Simulation summary

Formula, System, Functional, Remark, Result
amorphous In-Ga-Zn oxide (In:Ga:Zn = 3:2:1), "In atom (bonded to 5 O at 2.06 to 2.20 Å) (the higher in coupling of 2 such), defect-free, quenched sample 8", LAK on r²SCAN geometries, "such values missed their lab check, which had only other elements; a learned potential made the glass", quadrupole coupling C_Q of ¹¹⁵In 279 MHz
a-In–Ga–Zn–O with cation ratio In:Ga:Zn = 2:1:2, "In atom (bonded to 4 O; to 5 O without the defect; 2.61 Å from the defect) at an O vacancy (charge +2; the missing O was bonded to 1 In, 1 Ga and 1 Zn; nearest metals Ga at 1.9 Å, Zn at 2.0 Å, In at 2.6 Å, Ga at 3.3 Å and Ga at 3.3 Å)", LAK on r²SCAN geometries, "such values missed their lab check, which had only other elements; a learned potential made the glass; includes a lasting rearrangement of the glass", quadrupole coupling C_Q of ¹¹⁵In 266 MHz
low-density amorphous structure of InGaZnO₄ at 4.75 grams per cubic centimetre, "In atom (bonded to 5 O; 3.72 Å from the defect) at an O vacancy holding two H (charge 0; as two H on metals; the missing O was bonded to 2 In, 1 Ga and 1 Zn; nearest metals In at 2.0 Å, Ga at 2.3 Å, Zn at 2.6 Å, In at 2.6 Å and Zn at 3.5 Å)", DFT-r2SCAN, "such values missed their lab check, which had only other elements; a learned potential made the glass; includes a lasting rearrangement of the glass; the sign means little, as η is near 1", quadrupole coupling C_Q of ¹¹⁵In -175 MHz; field-gradient asymmetry η 0.95
a-In-Zn-O (cation ratio In:Zn = 2:1), "In atom (bonded to 5 O; 2.78 Å from the defect) at interstitial H (charge +1; as a hydroxyl; nearest metals Zn at 2.3 Å, In at 2.6 Å, In at 2.7 Å, In at 2.7 Å and In at 2.8 Å)", HSE06 on r²SCAN geometries, "such values missed their lab check, which had only other elements; a learned potential made the glass; the structure isn't a minimum in HSE06", quadrupole coupling C_Q of ¹¹⁵In 298 MHz
a-In–Ga–Zn–O with cation ratio In:Ga:Zn = 4:1:1, "In atom (with a share of the trapped electrons; neighbours O at 2.13, 2.21, 2.28 and 2.31 Å; nearest metal Ga at 2.60 Å; 1.92 Å from the defect) at an O vacancy with one H 3.2 Å away (charge -1; as H on metal; the missing O was bonded to 2 In, 1 Ga and 1 Zn; the metals nearest to the vacant site are Ga at 1.5 Å, In at 1.9 Å, In at 2.1 Å, Ga at 3.7 Å and In at 3.8 Å)", LAK on r²SCAN geometries, "such values missed their lab check, which had only other elements; a learned potential made the glass; it may ionize in a larger cell; metals trap two of the electrons, and in HSE06 such forms are almost never as stable as charge +1; includes a lasting rearrangement of the glass; the sign means little, as η is near 1", quadrupole coupling C_Q of ¹¹⁵In -265 MHz; field-gradient asymmetry η 0.99
amorphous In-Ga-Zn oxide (In:Ga:Zn = 2:1:3), "In atom (bonded to 5 O and 1 H; to 6 O without the defect; 1.98 Å from the defect) at an O vacancy holding one H (charge +1; as H on metal; the missing O was bonded to 3 In and 1 Zn; nearest metals In at 2.0 Å, In at 2.1 Å, Zn at 2.5 Å, In at 2.6 Å and Zn at 3.2 Å)", LAK on r²SCAN geometries, "such values missed their lab check, which had only other elements; a learned potential made the glass", quadrupole coupling C_Q of ¹¹⁵In 97 MHz
a-In–Ga–Zn–O with cation ratio In:Ga:Zn = 5:1:6, "In atom (bonded to 5 O; 3.59 Å from the defect) at an O vacancy with one H 2.7 Å away (charge -1; as H on metal; the missing O was bonded to 1 In and 3 Zn; the metals nearest to the vacant site are Zn at 1.6 Å, Zn at 1.8 Å, In at 2.0 Å, Zn at 2.2 Å and Zn at 3.1 Å)", HSE06 on r²SCAN geometries, "such values missed their lab check, which had only other elements; a learned potential made the glass; it may ionize in a larger cell; metals trap two of the electrons, and in HSE06 such forms are almost never as stable as charge +1", quadrupole coupling C_Q of ¹¹⁵In -220 MHz
a-In-Zn-O (cation ratio In:Zn = 1:5), "In atom (bonded to 4 O; to 5 O without the defect; 2.63 Å from the defect) at interstitial H (charge -1; as H on metal; nearest metals Zn at 1.7 Å, Zn at 1.7 Å, Zn at 2.6 Å, In at 2.6 Å and In at 3.3 Å)", DFT-r2SCAN, "such values missed their lab check, which had only other elements; a learned potential made the glass; usually not the lowest form at this charge; the sign means little, as η is near 1", quadrupole coupling C_Q of ¹¹⁵In 147 MHz; field-gradient asymmetry η 0.96
a-In-Ga-O (cation ratio In:Ga = 3:1), "In atom (bonded to 5 O; 3.91 Å from the defect) at an O vacancy holding two H (charge 0; as two H on metals; the missing O was bonded to 3 In and 1 Ga; nearest metals In at 2.1 Å, Ga at 2.2 Å, In at 2.3 Å, In at 2.4 Å and In at 3.3 Å)", HSE06 on r²SCAN geometries, "such values missed their lab check, which had only other elements; a learned potential made the glass", quadrupole coupling C_Q of ¹¹⁵In 239 MHz
amorphous In-Zn oxide (In:Zn = 1:1), "In atom (bonded to 5 O at 2.08 to 2.27 Å), defect-free, quenched sample 6", r²SCAN with semicore states, "such values missed their lab check, which had only other elements; a learned potential made the glass", quadrupole coupling C_Q of ¹¹⁵In -177 MHz
amorphous In-Ga-Zn oxide (In:Ga:Zn = 2:3:1), "In atom (bonded to 6 O; 3.65 Å from the defect) at interstitial H (charge -1; as a hydroxyl; nearest metals Ga at 2.3 Å, Ga at 2.3 Å, Ga at 2.7 Å, In at 2.8 Å and In at 2.9 Å)", HSE06 on r²SCAN geometries, "such values missed their lab check, which had only other elements; a learned potential made the glass; metals trap two of the electrons, and in HSE06 such forms are almost never as stable as charge +1", quadrupole coupling C_Q of ¹¹⁵In 200 MHz
a-In–Ga–Zn–O with cation ratio In:Ga:Zn = 3:1:1, "In atom (bonded to 5 O; 2.89 Å from the defect) at interstitial H (charge +1; as a hydroxyl; nearest metals Zn at 2.4 Å, Zn at 2.4 Å, In at 2.7 Å, In at 2.9 Å and Ga at 3.0 Å)", LAK on r²SCAN geometries, "such values missed their lab check, which had only other elements; a learned potential made the glass", quadrupole coupling C_Q of ¹¹⁵In 164 MHz
amorphous In-Ga-Zn oxide (In:Ga:Zn = 5:1:3), "In atom (with a share of the trapped electrons; neighbours O at 2.15, 2.26, 2.27, 2.31 and 2.49 Å; nearest metal Zn at 2.87 Å; 2.91 Å from the defect) at interstitial H (charge -1; as a hydroxyl; nearest metals Zn at 2.3 Å, Zn at 2.4 Å, In at 2.5 Å, Zn at 2.7 Å and Ga at 2.8 Å)", HSE06 on r²SCAN geometries, "such values missed their lab check, which had only other elements; a learned potential made the glass; the structure isn't a minimum in HSE06; it may ionize in a larger cell; metals trap two of the electrons, and in HSE06 such forms are almost never as stable as charge +1; includes a lasting rearrangement of the glass; the sign means little, as η is near 1", quadrupole coupling C_Q of ¹¹⁵In -256 MHz; field-gradient asymmetry η 0.97
a-In–Ga–Zn–O with cation ratio In:Ga:Zn = 2:1:1, "In atom (bonded to 6 O at 2.08 to 2.33 Å), sample 8, generated by quenching, no defect introduced", r²SCAN with semicore states, "such values missed their lab check, which had only other elements; a learned potential made the glass; the sign means little, as η is near 1", quadrupole coupling C_Q of ¹¹⁵In 188 MHz
a-In–Ga–Zn–O with cation ratio In:Ga:Zn = 10:1:1, "In atom (bonded to 5 O at 2.03 to 2.42 Å), sample 6, generated by quenching, no defect introduced", r²SCAN with semicore states, "such values missed their lab check, which had only other elements; a learned potential made the glass", quadrupole coupling C_Q of ¹¹⁵In -350 MHz
amorphous In2O3, "In atom (bonded to 6 O; 2.92 Å from the defect) at interstitial H (charge -1; as a hydroxyl; nearest metals In at 2.5 Å, In at 2.6 Å, In at 2.7 Å, In at 2.8 Å and In at 2.9 Å)", LAK on r²SCAN geometries, "such values missed their lab check, which had only other elements; a learned potential made the glass; it may ionize in a larger cell; metals trap two of the electrons, and in HSE06 such forms are almost never as stable as charge +1; includes a lasting rearrangement of the glass", quadrupole coupling C_Q of ¹¹⁵In -258 MHz
amorphous In-Ga-Zn oxide (In:Ga:Zn = 4:2:3), "In atom (bonded to 5 O; 4.00 Å from the defect) at an O vacancy (charge +2; the missing O was bonded to 1 In, 1 Ga and 1 Zn; nearest metals In at 2.3 Å, Zn at 2.7 Å, Zn at 2.7 Å, Ga at 3.2 Å and Ga at 3.4 Å)", DFT-r2SCAN, "such values missed their lab check, which had only other elements; a learned potential made the glass; includes a lasting rearrangement of the glass", quadrupole coupling C_Q of ¹¹⁵In 196 MHz; field-gradient asymmetry η 0.34
a-In-Ga-O (cation ratio In:Ga = 1:1), "In atom (bonded to 6 O; 2.52 Å from the defect) at an O vacancy holding two H (charge +2; as one H on metal and a hydroxyl; the missing O was bonded to 2 In and 2 Ga; nearest metals Ga at 2.0 Å, In at 2.3 Å, Ga at 2.3 Å, In at 3.0 Å and In at 3.3 Å)", DFT-r2SCAN, "such values missed their lab check, which had only other elements; a learned potential made the glass", quadrupole coupling C_Q of ¹¹⁵In 108 MHz; field-gradient asymmetry η 0.72
amorphous In-Ga-Zn oxide (In:Ga:Zn = 1:4:1), "In atom (bonded to 5 O; to 6 O without the defect; 2.72 Å from the defect) at an O vacancy holding two H (charge +2; as one H on metal and a hydroxyl; the missing O was bonded to 1 In, 1 Ga and 1 Zn; nearest metals Ga at 2.1 Å, Zn at 2.2 Å, In at 2.7 Å, Ga at 2.8 Å and Zn at 3.1 Å)", LAK on r²SCAN geometries, "such values missed their lab check, which had only other elements; a learned potential made the glass", quadrupole coupling C_Q of ¹¹⁵In 201 MHz
a-In-Zn-O (cation ratio In:Zn = 1:3), "In atom (bonded to 5 O; to 6 O without the defect; 2.51 Å from the defect) at an O vacancy (charge +2; the missing O was bonded to 2 In and 2 Zn; nearest metals Zn at 2.1 Å, Zn at 2.5 Å, In at 2.5 Å, Zn at 2.9 Å and In at 2.9 Å)", DFT-r2SCAN, "such values missed their lab check, which had only other elements; a learned potential made the glass; includes a lasting rearrangement of the glass", quadrupole coupling C_Q of ¹¹⁵In -220 MHz; field-gradient asymmetry η 0.89
a-In–Ga–Zn–O with cation ratio In:Ga:Zn = 1:3:2, "In atom (with a share of the trapped electrons; neighbours O at 2.13, 2.17 and 2.17 Å; nearest metal In at 2.90 Å; 3.88 Å from the defect) at interstitial H (charge -1; as a hydroxyl; nearest metals Zn at 2.6 Å, Zn at 2.7 Å, Ga at 2.7 Å, In at 2.8 Å and Ga at 2.9 Å)", DFT-r2SCAN, "such values missed their lab check, which had only other elements; a learned potential made the glass; metals trap two of the electrons, and in HSE06 such forms are almost never as stable as charge +1", quadrupole coupling C_Q of ¹¹⁵In -290 MHz; field-gradient asymmetry η 0.41
a-In-Zn-O (cation ratio In:Zn = 5:1), "In atom (bonded to 6 O; to 5 O without the defect; 2.75 Å from the defect) at interstitial H (charge +1; as a hydroxyl; nearest metals Zn at 2.4 Å, In at 2.6 Å, Zn at 2.7 Å, In at 2.7 Å and In at 2.8 Å)", LAK on r²SCAN geometries, "such values missed their lab check, which had only other elements; a learned potential made the glass", quadrupole coupling C_Q of ¹¹⁵In -238 MHz
a-In-Ga-O (cation ratio In:Ga = 2:1), "In atom (bonded to 5 O; to 6 O without the defect; 3.51 Å from the defect) at interstitial H (charge -1; as a hydroxyl; nearest metals In at 2.5 Å, In at 2.6 Å, In at 2.7 Å, Ga at 2.8 Å and Ga at 3.1 Å)", LAK on r²SCAN geometries, "such values missed their lab check, which had only other elements; a learned potential made the glass; metals trap two of the electrons, and in HSE06 such forms are almost never as stable as charge +1; includes a lasting rearrangement of the glass", quadrupole coupling C_Q of ¹¹⁵In 170 MHz
a-In-Zn-O (cation ratio In:Zn = 1:2), "In atom (bonded to 5 O; 3.95 Å from the defect) at an O vacancy holding two H (charge +2; as one H on metal and a hydroxyl; the missing O was bonded to 2 In and 2 Zn; nearest metals In at 2.1 Å, Zn at 2.1 Å, Zn at 2.4 Å, In at 2.8 Å and Zn at 3.0 Å)", DFT-r2SCAN, "such values missed their lab check, which had only other elements; a learned potential made the glass", quadrupole coupling C_Q of ¹¹⁵In -239 MHz; field-gradient asymmetry η 0.77